Computed values

[HSE06] AgCdCuS2SiTe2 (C2): calculated lowest direct bandgap = 1.253 eV
[r2SCANh+SOC] As2S6Ti (R3), +1.5% (0001) biaxial strain: calculated lowest direct bandgap = 2.268 eV
[r²SCAN] B3InP2Sb2 (P3m1): formation energy from the elements = 0.2 eV/atom
[PET-OMAD-S (machine-learned potential)] ordered ZnSe0.125Te0.875 (P3m1): frequency of the lowest Γ-point optical mode (negative values denote imaginary frequencies) = 20.50 cm⁻¹